Simulation summary

diamond (C), (V_C–B_C) defect complex, charge -1, spin 1, about C3v symmetry, nucleus: C with 4 C at 1.54 to 1.55 Å, 2.45 Å from the atom with the most spin, mean of 6 alike; PBEsol on HSE06 geometries; ¹³C Fermi contact term a: 13.2 MHz; axial component b of the carbon-13 hyperfine tensor (A∥ = a + 2b): 1.98 MHz; Voronoi spin population of the atom: 0.031 electrons